Calculated properties

We ran r2SCAN with HSE06 band edges on Mg replacing Sc in Sc2(SeO3)3 (P6_3/m) (remark: further charges may be stable) and found that its acceptor ionization energy (0/−) is 1.56 eV and its acceptor level (0/−) below Ec is 4.15 eV.

We ran DFT-r2SCAN on the (001) surface of Be2Sn2As3P (C2) (ending in As over Sn, from the bulk band edges) and found that its VBM depth below vacuum is 4.79 eV.

We ran r2SCAN with HSE06 band edges on F on O's site in RbZr2(PO4)3 (R-3c) (site 36f at 0.05 0.21 0.2, in the growth that favours it most) and found that its energy of defect formation with the Fermi level at the gap centre is 0.52 eV.

We ran r2SCAN with HSE06 band edges on Li replacing Ca in CaAl4S7 (Pmn2_1) and found that its zero-phonon line energy E_ZPL for capture of an electron by the defect with charge 0 is 3.27 eV, its reorganization energy for electron capture by the q = 0 defect is 0.59 eV, its average phonon energy ⟨ħω⟩ for electron trapping at a defect of charge 0 is 46 meV, its lower bound on the Huang–Rhys factor S for electron capture in charge state 0 is 12.7, its classical barrier height Eb for radiationless electron capture at defect charge 0 is 3.03 eV and its vertical emission energy for radiative electron capture by the 0 state is 2.68 eV.

When In2Te(010) surface (Cmcm) (Te-terminated, with In beneath) is calculated with r2SCAN+rVV10, the change in distance of the outermost Te atoms from the slab midplane on relaxation is 0.12 Å.

When Sc vacancy in BaPdSc2Se4 (Cmcm) (in the growth that favours it most) is calculated with r2SCAN with HSE06 band edges (remark: further charges may be stable), the energy of defect formation with the Fermi level at the gap centre is -0.11 eV.

We ran DFT-HSE06 on SrP2(11-1) surface (P2_1/c) (P-terminated, with P, Sr and P beneath, from the bulk band edges) and found that its electron affinity is 2.54 eV.

We ran r2SCAN+rVV10 on Sr2RhN(100) surface (P4/mmm) (terminated by half a layer of Sr, with SrRhN beneath) and found that its work function φ is 2.59 eV.

We ran DFT-r2SCAN on TiAu(001) surface (P4/mmm) (Au-terminated, with Ti beneath) and found that its work function φ is 4.27 eV.

We ran DFT-r2SCAN on BaTi2O5 (C2) and found that its distance to the convex hull is 5 meV atom⁻¹, its cohesive energy is 6.59 eV/atom and its mass per unit volume is 5.09 g/cm3. Measurements on it find a density of 5.2 g/cm³ (monoclinic, single crystal).

When a neutral C monovacancy in rhombohedral B4C (lattice site 3a (0 0 0), μ_C at the C-rich limit) is calculated with DFT-r2SCAN, the defect formation enthalpy ΔHf is 0.16 eV.

When interstitial Ga in Ga4SnO7 (Pmn21) (in the growth that favours it most) is calculated with r2SCAN with HSE06 band edges (remark: further charges may be stable), the energy of defect formation with the Fermi level at the gap centre is 1.23 eV.

When the (0001) surface of NiPt2O6 (P-31m) (ending in half a plane of Ni over 3 O) is calculated with DFT-r2SCAN, the atom-projected moment m of the Ni atoms closest to the surface is 1.49 Bohr magnetons.

We ran r2SCAN with HSE06 band edges on La replacing Ca in α-CaSiN2 (on the 8c site with fractional coordinates (0.15, 0.23, 0.19)) (remark: further charges may be stable) and found that its unpaired electron count at charge +1 is 0.00 and its unpaired electron count at charge 0 is 1.

When a B monovacancy in Mg8B5N10I (Imma) (8h site at (0, 0.11, 0.1)) is calculated with r2SCAN with HSE06 band edges, the acceptor ionization energy (0/−) is 3.14 eV and the acceptor level (0/−) below Ec is 0.79 eV.

We ran r2SCAN+rVV10 on HgCd3Se4(110) surface (P-43m) (Cd2Se2-terminated, with HgCdSe2 beneath, from the bulk band edges) and found that its electron affinity is 5.25 eV.

We ran RPA+ on HSE06's orbitals on migration of the S vacancy in rock-salt MgS (charge state +2) (remark: not checked against measurements) and found that its migration barrier for a nearest-neighbor hop of 3.68 Å is 1.85 eV.

When Ag2BiS3(212) surface (P-1) (Ag2BiS3-terminated, with Ag2BiS3 beneath) is calculated with DFT-r2SCAN, the change in distance of the outermost Ag atoms from the slab midplane on relaxation is -0.07 Å and the change in distance of the outermost Bi atoms from the slab midplane on relaxation is -0.11 Å.

When CuMg4O5 (I4/mmm) is calculated with DFT-r2SCAN, the nearest-neighbour bond length d(Mg–O) is 2.05 Å and the nearest-neighbour bond length d(Cu–O) is 2.08 Å.

When Cl replacing O in periclase (MgO) is calculated with DFT-HSE06 (remark: further charges may be stable), the donor level (+/0) above Ev is 6.49 eV and the donor ionization energy (+/0) is 0.05 eV.

When YTe3(010) surface (Cmcm) (terminated by 2 Te, with Y beneath) is calculated with r2SCAN+rVV10, the change in distance of the outermost Te atoms from the slab midplane on relaxation is 0.01 Å.

When NiSnTeO6(0001) surface (P-31c) (Sn-terminated, with 3 O beneath, from the bulk band edges) is calculated with r2SCAN+U, the electron affinity is 4.91 eV.

When GdPS(101) surface (Pnma) (Gd-terminated, with Gd and S beneath) is calculated with DFT-r2SCAN, the atom-projected moment m of the Gd atoms closest to the surface is 6.96 Bohr magnetons.

We ran r2SCAN+U on Ba2La2Co4O11 (P2/m) and found that its E_form is -2.30 eV/atom.